* Bi2Mg2Sr (P-3m1), strontium monovacancy (V_{Sr}): DFT-HSE06 transition level above valence band (0/-1) 0.02 eV, transition level below conduction band (0/-1) 1.10 eV, transition level above valence band (-1/-2) 0.08 eV, transition level below conduction band (-1/-2) 1.04 eV
* beta-dicalcium silicate (P21/c), (010) slab, outermost layer half a layer of Ca2O2, subsurface CaO2, Si, 2 O, Si, CaO2 and Ca2O2, from the bulk band edges: DFT-HSE06 ionization energy 5.8 eV